When an O atom (neighbours Ga at 1.88 Å (which has 4 O), Ga at 2.03 Å (5 O), In at 2.22 Å (5 O), In at 2.27 Å (5 O)) in low-density amorphous InGaZnO4 (4.75 g/cm³) (sample 3, generated by quenching, no defect introduced, smeared by 1 eV, energy axis anchored to the peak position measured for ZnO) is calculated with r²SCAN with half a core hole (remark: such values missed their lab check; a learned potential made the glass), the onset of the O K-edge absorption (where the cross-section reaches 0.25 Mb) is 532.01 eV, the centroid of the O K-edge absorption (over 528 to 548 eV) is 539.19 eV, the peak energy of the O K-edge absorption (1st of 5 peaks) is 534.1 eV, the peak energy of the O K-edge absorption (2nd of 5 peaks) is 536.4 eV, the peak energy of the O K-edge absorption (3rd of 5 peaks) is 538.5 eV and the peak energy of the O K-edge absorption (4th of 5 peaks) is 540.4 eV.